Relaxed structures from a DFT study of an N vacancy near the interface of Si3N4 on the polar faces of GaN

They can include metastable forms and reference structures, such as a clean host or a free molecule. Learned potentials proposed many of the starting structures, and made any amorphous part.

A periodic cell (Ga75H21N145Si50, charge -3), relaxed in r2SCAN:
291
Lattice="11.4786 0 0 -0.4415 11.4701 0 -0.2932 -0.2245 23.9293" pbc="T T T"
H 7.409 10.384 0.013
N 10.098 1.201 0.195
N 0.165 6.636 0.523
N 9.29 4.37 0.628
Ga 0.43 1.863 0.671
N 7.096 1.987 0.808
N 6.278 5.087 0.775
N 10.649 9.662 0.785
N 4.35 11.146 0.806
N 1.761 0.543 0.915
N 4.14 2.762 0.933
N 3.255 5.91 0.917
N 8.445 7.397 0.941
N 5.395 8.174 0.929
N 2.251 8.929 0.851
N 7.508 10.454 1.013
Ga 8.851 2.479 1.161
Ga 1.877 7.066 1.33
Ga 10.299 7.809 1.327
Ga 9.333 11.015 1.258
Ga 6.593 0.31 1.428
Ga 5.903 3.264 1.447
Ga 2.744 4.158 1.381
Ga 11.192 4.309 1.362
Ga 8.023 5.587 1.442
Ga 0.932 10.277 1.4
Ga 3.465 1.016 1.467
Ga 4.934 6.356 1.451
Ga 4.005 9.387 1.506
Ga 7.138 8.663 1.555
N 8.898 2.509 3.241
N 11.092 4.8 3.308
N 1.79 7.116 3.344
N 10.221 7.864 3.304
N 9.322 10.965 3.266
N 6.623 0.218 3.399
N 3.578 0.986 3.428
N 5.795 3.307 3.412
N 2.683 4.041 3.371
N 8.009 5.568 3.375
N 4.944 6.358 3.425
N 4.002 9.393 3.432
N 0.916 10.152 3.372
N 0.47 1.761 3.45
N 7.115 8.643 3.469
Ga 7.132 2.015 3.943
Ga 9.342 4.263 3.943
Ga 3.128 5.835 3.938
Ga 0.046 6.573 3.95
Ga 10.628 9.672 3.944
Ga 1.762 0.502 3.959
Ga 10.225 1.269 3.953
Ga 4.009 2.78 3.994
Ga 0.923 3.497 3.982
Ga 6.234 5.069 4.027
Ga 8.469 7.357 3.994
Ga 2.205 8.881 4.008
Ga 7.564 10.465 3.982
Ga 4.432 11.193 4.05
Ga 5.336 8.127 4.059
N 7.085 2 5.934
N 9.293 4.283 5.924
N 3.102 5.825 5.933
N 0.005 6.59 5.936
N 10.599 9.664 5.925
N 1.776 0.462 5.98
N 10.155 1.232 5.966
N 3.982 2.769 5.97
N 0.902 3.539 5.976
N 6.201 5.057 5.977
N 8.42 7.36 5.951
N 5.304 8.123 6.001
N 2.202 8.887 5.97
N 7.53 10.432 5.951
N 4.421 11.179 6.005
Ga 7.972 5.566 6.549
Ga 6.635 0.224 6.586
Ga 3.519 0.99 6.603
Ga 0.454 1.746 6.575
Ga 8.839 2.503 6.574
Ga 5.75 3.26 6.571
Ga 2.657 4.046 6.587
Ga 11.058 4.8 6.567
Ga 4.856 6.32 6.579
Ga 1.778 7.093 6.563
Ga 10.183 7.89 6.571
Ga 7.083 8.644 6.561
Ga 3.96 9.392 6.598
Ga 0.879 10.168 6.6
Ga 9.289 10.929 6.597
N 8.802 2.507 8.541
N 5.716 3.248 8.537
N 11.035 4.802 8.537
N 7.929 5.578 8.496
N 4.832 6.3 8.539
N 1.757 7.096 8.521
N 10.154 7.915 8.537
N 7.043 8.64 8.515
N 3.934 9.37 8.546
N 6.595 0.204 8.559
N 3.498 0.984 8.573
N 0.433 1.739 8.584
N 2.629 4.033 8.559
N 0.857 10.156 8.585
N 9.257 10.914 8.572
Ga 9.25 4.309 9.115
Ga 6.172 5.028 9.139
Ga -0.016 6.609 9.124
Ga 8.379 7.366 9.107
Ga 5.276 8.094 9.121
Ga 10.134 1.236 9.178
Ga 7.034 1.988 9.181
Ga 3.945 2.764 9.208
Ga 0.876 3.523 9.218
Ga 3.052 5.814 9.186
Ga 2.17 8.866 9.202
Ga 7.485 10.408 9.184
Ga 4.361 11.155 9.164
Ga 1.749 0.456 9.252
Ga 10.587 9.686 9.272
N 9.213 4.342 11.042
N -0.058 6.64 11.049
N 8.355 7.382 11.027
N 10.081 1.243 11.128
N 6.157 4.989 11.097
N 3.012 5.812 11.138
N 5.256 8.049 11.06
N 4.293 11.099 11.103
N 1.735 0.434 11.236
N 7.006 1.964 11.157
N 3.916 2.767 11.168
N 0.842 3.532 11.229
N 2.153 8.835 11.162
N 7.437 10.399 11.159
N 10.565 9.745 11.315
Ga 10.971 4.87 11.646
Ga 6.483 0.162 11.727
Ga 8.79 2.565 11.683
Ga 7.885 5.624 11.702
Ga 4.808 6.252 11.69
Ga 10.094 7.903 11.736
Ga 7.003 8.587 11.695
Ga 3.938 9.286 11.729
Ga 0.373 1.712 11.833
Ga 5.683 3.225 11.781
Ga 1.671 7.057 11.808
Ga 3.499 0.97 11.852
Ga 2.612 4.058 11.916
Ga 9.135 11.003 11.865
Ga 0.94 10.116 11.989
H 3.711 1.115 13.429
H 0.241 1.499 13.369
N 8.932 2.94 13.535
N 6.075 0.008 13.557
N 10.765 5.195 13.575
N 8.054 5.756 13.623
N 4.99 6.093 13.587
N 9.946 7.813 13.63
N 6.946 8.267 13.579
N 1.343 7.142 13.723
N 4.024 8.68 13.706
N 2.922 4.278 13.792
N 8.989 -0.014 13.928
N 5.556 3.138 13.877
N 1.546 9.836 13.918
H -0.042 4.533 14.003
H 6.522 3.394 14.113
Si 9.128 4.559 14.078
H 4.228 9.611 14.103
Si 8.351 7.401 14.154
Si 5.449 7.608 14.178
Si -0.272 6.831 14.273
H 0.428 2.635 14.432
Si 4.52 4.653 14.364
Si 2.338 8.348 14.452
H 9.297 10.962 14.477
Si 5.575 1.334 14.604
Si 6.926 11.167 14.637
Si 8.811 1.704 14.698
N 0.52 3.388 15.117
Si 0.857 10.579 15.228
N 7.238 1.373 15.289
Si 2.137 3.906 15.262
N 1.489 0.779 15.535
N 10.62 10.618 15.597
N 9.175 4.289 15.741
N 3.318 2.728 15.839
N 4.614 0.469 15.909
N 10.083 1.814 15.878
N 5.609 7.651 15.881
N 8.375 7.799 15.86
N 6.544 10.165 15.939
N 10.986 6.738 16.01
N 4.642 4.837 16.091
N 2.733 8.059 16.112
Si 10.6 3.435 16.16
Si -0.146 0.755 16.263
Si 2.975 1.18 16.321
H 8.98 5.046 16.386
N 1.889 5.273 16.358
Si 6.956 8.558 16.453
N 1.187 9.955 16.849
Si 9.675 7.473 16.936
Si 4.28 7.936 16.867
Si 5.206 10.866 16.942
Si 4.471 3.351 16.995
H 6.388 2.103 17.139
Si 0.444 5.751 17.148
Si 3.365 5.398 17.208
Si -0.47 10.111 17.224
N 4.152 9.585 17.496
N 11.072 4.179 17.597
Si 2.428 9.162 17.607
N 5.624 2.385 17.752
N -0.218 0.225 17.941
H 6.733 5.796 17.934
N 10.174 8.858 17.889
N 2.547 1.343 17.981
N 9.255 6.319 18.131
N 3.913 6.749 18.059
N 6.947 8.719 18.149
N 6.705 0.103 18.209
N 3.375 3.985 18.163
H 8.809 2.152 18.3
H 1.947 0.625 18.363
N 0.477 6.786 18.549
N 9.606 2.155 18.933
Si 7.227 10.317 18.886
Si 2.712 2.707 19.037
Si 10.072 3.847 19.041
Si 7.792 5.783 18.957
Si 5.748 1.3 19.229
Si 10.239 0.618 19.304
N 2.005 8.902 19.335
Si 10.473 6.452 19.374
N 8.857 10.613 19.405
N 8.433 4.309 19.508
Si 10.009 9.261 19.598
Si 6.382 8.059 19.731
Si 4.102 6.312 19.808
Si 1.462 7.325 19.929
N 4.842 -0.105 20.012
N 4.048 2.298 20.053
N 10.963 4.928 20.062
N 5.153 5.068 20.08
N 1.415 3.014 20.163
N 2.408 5.918 20.196
N 7.419 6.841 20.279
N 9.829 7.743 20.297
N 4.745 7.946 20.253
N 6.526 9.688 20.317
N 6.506 2.429 20.403
N -0.132 9.919 20.53
N 2.032 0.42 20.65
Si 1.137 4.681 20.624
Si 1.617 10.137 20.617
Si 5.113 3.537 20.683
Si 4.646 9.705 20.821
Si 3.705 0.809 20.875
Si 7.816 3.398 20.873
N 10.767 0.897 20.962
H -0.54 10.729 21.018
Si 0.856 1.616 21.195
Si 8.643 7.324 21.474
N 0.634 7.401 21.547
H 0.036 8.223 21.539
N 3.011 9.906 21.731
Si 7.128 9.991 21.912
N 8.184 0.158 22.036
N 9.118 2.892 21.965
N 7.341 4.557 22.151
H 7.374 0.723 22.303
Si 9.557 1.235 22.29
N 0.899 4.856 22.323
N 8.119 8.682 22.332
N 4.856 3.671 22.394
N 9.6 6.021 22.369
N 5.415 10.067 22.421
N 4.065 1.009 22.53
Si -0.104 6.209 22.693
H 5.408 6.294 22.656
N 0.665 2.161 22.77
Si 8.902 4.444 22.835
Si 5.871 4.916 22.927
Si 3.997 10.86 22.984
Si 3.752 2.613 23.121
Si 1.611 3.522 23.148
H 10.334 9.423 23.692
H 5.126 7.998 23.838
H 2.016 8.718 23.758
H 8.082 7.344 23.861

A periodic cell (Ga75H21N145Si50, charge -2, net moment 1 μB), relaxed in r2SCAN:
291
Lattice="11.4786 0 0 -0.4415 11.4701 0 -0.2932 -0.2245 23.9293" pbc="T T T"
H 7.45 10.367 0.01
N 10.144 1.242 0.227
N 0.145 6.613 0.545
Ga 0.519 1.685 0.599
N 9.332 4.378 0.632
N 1.853 0.441 0.845
N 7.12 1.991 0.8
N 6.275 5.076 0.771
N 2.27 8.886 0.84
N 10.656 9.663 0.779
N 4.378 11.135 0.805
N 4.13 2.752 0.949
N 3.226 5.853 0.896
N 8.44 7.394 0.934
N 5.387 8.148 0.92
N 7.527 10.446 1.01
Ga 8.871 2.502 1.19
Ga 11.223 4.639 1.308
Ga 1.889 7.05 1.345
Ga 10.275 7.832 1.343
Ga 9.341 11.017 1.282
Ga 6.618 0.308 1.422
Ga 5.913 3.254 1.449
Ga 2.757 4.12 1.44
Ga 8.016 5.587 1.439
Ga 4.915 6.33 1.442
Ga 0.954 10.216 1.406
Ga 3.51 0.982 1.479
Ga 4.017 9.378 1.502
Ga 7.128 8.656 1.552
N 8.904 2.519 3.239
N 0.471 1.769 3.328
N 11.093 4.83 3.289
N 1.795 7.115 3.342
N 10.218 7.871 3.307
N 9.326 10.969 3.271
N 6.629 0.221 3.391
N 3.578 0.982 3.425
N 5.796 3.304 3.407
N 2.683 4.035 3.39
N 8.004 5.573 3.366
N 4.932 6.352 3.411
N 4.005 9.392 3.424
N 0.917 10.151 3.366
N 7.111 8.643 3.462
Ga 1.756 0.51 3.945
Ga 10.236 1.277 3.939
Ga 7.137 2.015 3.948
Ga 9.343 4.276 3.938
Ga 4.017 2.771 4.007
Ga 0.906 3.497 3.953
Ga 6.23 5.069 4.026
Ga 3.126 5.835 3.962
Ga 0.049 6.592 3.971
Ga 8.463 7.36 3.999
Ga 2.213 8.884 4.014
Ga 10.629 9.676 3.955
Ga 7.562 10.464 3.986
Ga 5.334 8.122 4.057
Ga 4.439 11.189 4.051
N 10.165 1.239 5.943
N 7.088 2.002 5.929
N 0.894 3.535 5.946
N 9.295 4.289 5.912
N 3.099 5.827 5.938
N 0.007 6.596 5.939
N 8.419 7.363 5.948
N 10.6 9.667 5.924
N 7.53 10.434 5.948
N 1.767 0.473 5.955
N 3.983 2.769 5.97
N 6.199 5.059 5.97
N 5.303 8.121 5.995
N 2.202 8.891 5.967
N 4.421 11.18 6
Ga 7.971 5.568 6.55
Ga 6.635 0.227 6.589
Ga 3.516 0.989 6.6
Ga 0.453 1.752 6.587
Ga 8.844 2.507 6.567
Ga 5.752 3.262 6.575
Ga 2.65 4.043 6.583
Ga 11.058 4.801 6.566
Ga 4.857 6.321 6.587
Ga 1.778 7.099 6.574
Ga 10.18 7.894 6.578
Ga 7.081 8.646 6.564
Ga 3.963 9.393 6.601
Ga 0.879 10.175 6.599
Ga 9.289 10.935 6.593
N 8.804 2.508 8.531
N 5.715 3.249 8.534
N 11.036 4.803 8.529
N 7.929 5.579 8.493
N 4.831 6.301 8.539
N 1.756 7.099 8.523
N 10.152 7.917 8.537
N 7.042 8.642 8.513
N 3.934 9.371 8.544
N 6.594 0.206 8.556
N 3.494 0.984 8.565
N 0.432 1.742 8.58
N 2.625 4.033 8.551
N 0.857 10.16 8.579
N 9.257 10.919 8.564
Ga 9.25 4.31 9.114
Ga 6.172 5.029 9.143
Ga -0.017 6.611 9.127
Ga 8.378 7.367 9.11
Ga 5.275 8.095 9.126
Ga 10.132 1.238 9.18
Ga 7.035 1.99 9.18
Ga 3.942 2.765 9.206
Ga 0.875 3.526 9.223
Ga 3.051 5.813 9.188
Ga 2.17 8.87 9.205
Ga 7.485 10.41 9.184
Ga 4.36 11.156 9.164
Ga 1.748 0.458 9.256
Ga 10.586 9.69 9.273
N 9.212 4.343 11.039
N -0.059 6.64 11.049
N 8.353 7.384 11.027
N 10.08 1.245 11.126
N 6.156 4.99 11.097
N 3.011 5.811 11.137
N 5.254 8.051 11.062
N 4.292 11.101 11.101
N 1.733 0.435 11.235
N 7.005 1.966 11.154
N 3.914 2.768 11.164
N 0.84 3.534 11.227
N 2.152 8.836 11.162
N 7.437 10.4 11.157
N 10.564 9.747 11.312
Ga 10.969 4.871 11.649
Ga 6.482 0.164 11.727
Ga 8.788 2.566 11.684
Ga 7.884 5.625 11.703
Ga 4.806 6.253 11.692
Ga 10.093 7.905 11.738
Ga 7.001 8.589 11.698
Ga 3.936 9.288 11.732
Ga 0.371 1.713 11.834
Ga 5.681 3.225 11.78
Ga 1.67 7.057 11.81
Ga 3.498 0.971 11.852
Ga 2.611 4.058 11.917
Ga 9.133 11.005 11.867
Ga 0.938 10.117 11.99
H 3.71 1.119 13.43
H 0.238 1.501 13.37
N 8.929 2.941 13.536
N 6.073 0.007 13.556
N 10.764 5.195 13.576
N 8.053 5.757 13.623
N 4.988 6.093 13.588
N 9.945 7.815 13.632
N 6.944 8.268 13.581
N 1.343 7.141 13.725
N 4.023 8.68 13.709
N 2.921 4.277 13.794
N 8.987 -0.013 13.926
N 5.554 3.139 13.877
N 1.546 9.835 13.919
H -0.043 4.533 14.005
H 6.52 3.394 14.113
Si 9.126 4.559 14.079
H 4.227 9.611 14.105
Si 8.349 7.402 14.154
Si 5.448 7.608 14.18
Si -0.272 6.831 14.273
H 0.426 2.637 14.435
Si 4.519 4.654 14.364
Si 2.337 8.347 14.453
H 9.295 10.962 14.475
Si 5.573 1.334 14.602
Si 6.924 11.167 14.636
Si 8.807 1.705 14.698
N 0.519 3.389 15.122
Si 0.856 10.579 15.228
N 7.235 1.372 15.29
Si 2.135 3.907 15.263
N 1.487 0.779 15.535
N 10.619 10.617 15.595
N 9.174 4.291 15.743
N 3.316 2.731 15.845
N 4.612 0.471 15.911
N 10.079 1.814 15.88
N 5.606 7.65 15.884
N 8.373 7.799 15.862
N 6.542 10.166 15.942
N 10.986 6.738 16.013
N 4.642 4.839 16.094
N 2.731 8.058 16.118
Si 10.597 3.435 16.161
Si -0.148 0.755 16.258
Si 2.973 1.181 16.32
H 8.975 5.048 16.387
N 1.889 5.272 16.363
Si 6.954 8.558 16.452
Si 9.672 7.473 16.935
Si 4.28 7.937 16.871
N 1.185 9.958 16.852
Si 5.202 10.866 16.939
Si 4.472 3.353 16.996
H 6.386 2.104 17.14
Si 0.443 5.751 17.148
Si 3.365 5.4 17.209
Si -0.473 10.111 17.221
N 4.15 9.586 17.502
N 11.069 4.177 17.603
Si 2.427 9.162 17.605
N 5.625 2.387 17.757
N -0.223 0.226 17.939
H 6.725 5.794 17.941
N 10.174 8.857 17.891
N 2.542 1.345 17.982
N 9.251 6.319 18.133
N 3.91 6.749 18.068
N 6.703 0.104 18.21
N 3.378 3.989 18.171
N 6.944 8.719 18.152
H 8.808 2.157 18.285
H 1.942 0.626 18.361
N 0.476 6.783 18.557
N 9.591 2.156 18.936
Si 7.224 10.317 18.882
Si 2.714 2.709 19.034
Si 10.066 3.848 19.041
Si 7.788 5.786 18.958
Si 5.751 1.299 19.227
Si 10.229 0.616 19.289
N 2.003 8.899 19.34
Si 10.469 6.451 19.372
N 8.853 10.612 19.409
N 8.43 4.314 19.517
Si 10.008 9.26 19.598
Si 6.381 8.064 19.732
Si 4.101 6.315 19.815
Si 1.459 7.324 19.93
N 4.844 -0.102 20.019
N 4.042 2.297 20.056
N 10.96 4.926 20.069
N 5.149 5.071 20.104
N 1.423 3.014 20.179
N 2.403 5.918 20.215
N 7.415 6.843 20.284
N 9.83 7.742 20.301
N 4.745 7.95 20.26
N 6.529 9.695 20.32
N 6.499 2.428 20.415
N -0.133 9.913 20.54
N 2.032 0.413 20.641
Si 1.135 4.682 20.625
Si 1.616 10.131 20.617
Si 5.103 3.533 20.686
Si 4.65 9.709 20.822
Si 3.702 0.809 20.873
N 10.764 0.9 20.948
Si 7.81 3.397 20.871
H -0.543 10.721 21.026
Si 0.855 1.602 21.165
Si 8.636 7.333 21.47
H 0.031 8.226 21.549
N 0.63 7.403 21.565
N 3.011 9.908 21.735
Si 7.132 9.999 21.913
N 9.123 2.9 21.964
N 8.208 0.161 22.08
N 7.332 4.544 22.166
Si 9.576 1.253 22.279
N 0.877 4.847 22.336
N 8.119 8.687 22.338
H 7.406 0.722 22.382
N 4.822 3.672 22.401
N 9.591 6.026 22.375
N 5.419 10.082 22.421
N 4.035 1.015 22.538
Si -0.121 6.212 22.677
H 5.395 6.292 22.66
N 0.65 2.132 22.755
Si 8.9 4.444 22.83
Si 5.856 4.914 22.923
Si 3.993 10.86 22.981
Si 3.738 2.611 23.143
Si 1.553 3.508 23.159
H 2.032 8.686 23.746
H 10.329 9.423 23.686
H 5.12 7.978 23.829
H 8.081 7.349 23.854

A periodic cell (Ga75H21N145Si50, charge -4, net moment 1 μB), relaxed in r2SCAN:
291
Lattice="11.4786 0 0 -0.4415 11.4701 0 -0.2932 -0.2245 23.9293" pbc="T T T"
H 7.415 10.385 0.006
N 10.098 1.201 0.19
N 0.166 6.64 0.517
N 9.288 4.369 0.623
Ga 0.43 1.862 0.68
N 7.095 1.986 0.792
N 6.279 5.086 0.769
N 2.254 8.928 0.843
N 10.65 9.663 0.776
N 4.351 11.146 0.803
N 1.765 0.539 0.895
N 4.141 2.761 0.928
N 3.258 5.91 0.899
N 8.446 7.396 0.934
N 5.397 8.173 0.92
N 7.51 10.454 1.005
Ga 8.849 2.477 1.163
Ga 1.88 7.065 1.325
Ga 10.3 7.811 1.323
Ga 9.335 11.015 1.258
Ga 6.595 0.311 1.426
Ga 5.905 3.261 1.444
Ga 2.748 4.16 1.381
Ga 11.191 4.303 1.36
Ga 8.023 5.588 1.439
Ga 4.934 6.356 1.449
Ga 0.934 10.276 1.395
Ga 3.465 1.016 1.465
Ga 7.138 8.663 1.549
Ga 4.006 9.386 1.502
N 8.9 2.509 3.231
N 11.095 4.798 3.298
N 1.794 7.115 3.333
N 10.224 7.863 3.295
N 9.325 10.965 3.258
N 6.626 0.219 3.391
N 3.58 0.987 3.42
N 0.474 1.76 3.428
N 5.798 3.307 3.405
N 2.686 4.042 3.364
N 8.01 5.568 3.367
N 4.946 6.357 3.418
N 4.005 9.393 3.424
N 0.919 10.152 3.363
N 7.116 8.643 3.459
Ga 10.229 1.269 3.948
Ga 7.135 2.014 3.944
Ga 9.344 4.263 3.941
Ga 3.13 5.835 3.942
Ga 0.05 6.571 3.944
Ga 10.631 9.671 3.942
Ga 1.764 0.502 3.958
Ga 4.013 2.78 3.993
Ga 0.925 3.495 3.98
Ga 6.237 5.069 4.027
Ga 8.471 7.357 3.991
Ga 2.208 8.88 4.005
Ga 7.567 10.465 3.98
Ga 4.434 11.192 4.048
Ga 5.338 8.127 4.057
N 7.089 2 5.928
N 9.297 4.282 5.917
N 3.106 5.825 5.93
N 0.012 6.587 5.924
N 8.422 7.359 5.942
N 10.604 9.663 5.917
N 7.534 10.432 5.944
N 1.781 0.464 5.97
N 10.16 1.233 5.955
N 3.987 2.769 5.966
N 0.906 3.538 5.968
N 6.204 5.057 5.973
N 5.308 8.123 5.995
N 2.207 8.886 5.962
N 4.424 11.178 5.999
Ga 6.639 0.224 6.587
Ga 3.523 0.99 6.604
Ga 0.457 1.745 6.579
Ga 8.844 2.502 6.573
Ga 5.754 3.26 6.574
Ga 2.66 4.046 6.588
Ga 11.061 4.8 6.566
Ga 7.977 5.566 6.55
Ga 4.86 6.321 6.581
Ga 1.78 7.093 6.563
Ga 10.187 7.885 6.565
Ga 7.088 8.644 6.561
Ga 3.964 9.392 6.599
Ga 0.885 10.169 6.598
Ga 9.293 10.929 6.595
N 8.806 2.507 8.538
N 5.719 3.25 8.538
N 11.039 4.801 8.534
N 7.933 5.576 8.496
N 4.834 6.303 8.539
N 1.76 7.097 8.52
N 10.156 7.907 8.525
N 7.048 8.64 8.513
N 3.938 9.371 8.547
N 6.599 0.205 8.556
N 3.503 0.986 8.572
N 0.438 1.739 8.582
N 2.632 4.034 8.559
N 0.867 10.16 8.579
N 9.263 10.915 8.566
Ga 9.254 4.307 9.118
Ga 6.176 5.031 9.14
Ga -0.014 6.609 9.124
Ga 8.384 7.366 9.107
Ga 5.281 8.096 9.125
Ga 10.138 1.235 9.181
Ga 7.039 1.988 9.185
Ga 3.948 2.766 9.21
Ga 0.878 3.522 9.221
Ga 3.055 5.815 9.187
Ga 2.173 8.868 9.205
Ga 7.492 10.409 9.186
Ga 4.368 11.156 9.166
Ga 1.754 0.459 9.258
Ga 10.595 9.679 9.265
N 9.215 4.34 11.048
N 8.358 7.381 11.029
N 10.087 1.244 11.131
N 6.16 4.993 11.098
N 3.015 5.812 11.141
N -0.053 6.635 11.051
N 5.262 8.051 11.066
N 4.299 11.102 11.109
N 7.009 1.964 11.163
N 3.921 2.772 11.173
N 0.846 3.533 11.23
N 2.161 8.835 11.167
N 7.446 10.401 11.161
N 1.749 0.441 11.255
N 10.584 9.735 11.299
Ga 10.974 4.868 11.646
Ga 6.495 0.159 11.731
Ga 8.794 2.56 11.691
Ga 7.889 5.625 11.702
Ga 4.811 6.254 11.689
Ga 10.1 7.906 11.731
Ga 7.011 8.592 11.698
Ga 3.943 9.287 11.732
Ga 3.516 0.977 11.85
Ga 0.374 1.713 11.837
Ga 5.691 3.232 11.783
Ga 1.673 7.059 11.809
Ga 2.612 4.06 11.914
Ga 9.157 10.991 11.871
Ga 0.94 10.117 11.993
H 0.239 1.538 13.379
H 3.82 1.16 13.454
N 8.923 2.94 13.548
N 6.067 -0.009 13.559
N 10.763 5.195 13.58
N 8.052 5.758 13.628
N 4.983 6.094 13.591
N 9.946 7.812 13.631
N 6.944 8.263 13.584
N 1.343 7.144 13.73
N 4.024 8.676 13.718
N 2.916 4.276 13.797
N 5.546 3.151 13.874
N 1.557 9.837 13.937
N 8.961 0.009 13.976
H -0.044 4.534 14.006
H 6.512 3.392 14.125
Si 9.124 4.56 14.08
H 4.229 9.61 14.107
Si 8.351 7.402 14.153
Si 5.448 7.607 14.181
Si -0.273 6.831 14.273
H 0.417 2.64 14.431
Si 4.516 4.652 14.36
Si 2.339 8.348 14.46
H 9.274 10.974 14.499
Si 5.513 1.324 14.573
Si 8.779 1.71 14.718
Si 6.906 11.187 14.657
N 0.514 3.386 15.126
Si 0.854 10.579 15.236
N 7.191 1.391 15.292
Si 2.132 3.902 15.263
N 1.475 0.781 15.541
N 10.617 10.614 15.607
N 9.172 4.296 15.747
N 3.31 2.721 15.843
N 4.588 0.451 15.915
N 10.064 1.818 15.897
N 5.607 7.646 15.887
N 8.374 7.805 15.863
N 6.527 10.166 15.948
N 10.985 6.74 16.014
N 4.637 4.832 16.092
N 2.729 8.055 16.124
Si 10.593 3.435 16.164
Si -0.161 0.755 16.264
Si 2.962 1.173 16.327
H 8.982 5.056 16.389
N 1.886 5.27 16.363
Si 6.952 8.561 16.452
Si 9.673 7.477 16.936
Si 4.279 7.932 16.873
N 1.188 9.963 16.862
Si 5.191 10.862 16.944
Si 4.466 3.345 16.992
H 6.366 2.083 17.12
Si 0.441 5.751 17.148
Si 3.364 5.394 17.208
Si -0.469 10.114 17.232
N 4.15 9.577 17.51
N 11.068 4.18 17.601
Si 2.426 9.158 17.611
N 5.616 2.375 17.748
N -0.225 0.228 17.946
H 6.733 5.795 17.933
N 10.176 8.859 17.894
N 2.537 1.341 17.988
N 9.253 6.322 18.133
N 3.913 6.742 18.063
N 6.7 0.101 18.211
N 3.373 3.982 18.165
N 6.947 8.717 18.151
H 8.814 2.153 18.293
H 1.933 0.627 18.368
N 0.477 6.784 18.553
N 9.599 2.156 18.942
Si 7.223 10.315 18.884
Si 2.707 2.707 19.038
Si 10.07 3.847 19.043
Si 7.791 5.785 18.956
Si 5.747 1.298 19.225
Si 10.234 0.618 19.307
N 2.003 8.899 19.34
Si 10.472 6.453 19.375
N 8.852 10.612 19.408
N 8.431 4.31 19.507
Si 10.006 9.261 19.601
Si 6.38 8.059 19.731
Si 4.101 6.309 19.808
Si 1.461 7.322 19.931
N 4.838 -0.105 20.011
N 4.042 2.298 20.055
N 10.96 4.928 20.065
N 5.153 5.065 20.079
N 1.409 3.013 20.162
N 2.406 5.915 20.2
N 7.417 6.84 20.279
N 9.828 7.743 20.299
N 4.743 7.943 20.254
N 6.521 9.688 20.315
N 6.503 2.428 20.4
N -0.134 9.918 20.534
Si 1.134 4.678 20.626
Si 1.614 10.135 20.619
N 2.03 0.418 20.652
Si 5.11 3.535 20.682
Si 4.643 9.705 20.82
Si 3.702 0.809 20.874
Si 7.814 3.396 20.87
N 10.765 0.895 20.963
H -0.542 10.73 21.02
Si 0.853 1.615 21.197
Si 8.641 7.323 21.473
N 0.633 7.398 21.547
H 0.037 8.221 21.54
N 3.009 9.904 21.731
Si 7.125 9.992 21.91
N 8.182 0.159 22.035
N 9.116 2.891 21.961
N 7.339 4.554 22.147
H 7.375 0.721 22.32
Si 9.557 1.234 22.292
N 0.896 4.853 22.323
N 8.116 8.683 22.327
N 4.854 3.67 22.391
N 9.597 6.02 22.366
N 5.413 10.068 22.418
N 4.065 1.009 22.527
H 5.408 6.291 22.649
Si -0.106 6.207 22.693
N 0.66 2.161 22.77
Si 8.899 4.442 22.833
Si 5.87 4.914 22.925
Si 3.996 10.86 22.983
Si 3.749 2.612 23.119
Si 1.606 3.519 23.151
H 2.019 8.718 23.749
H 10.336 9.425 23.683
H 5.126 7.995 23.829
H 8.082 7.34 23.854
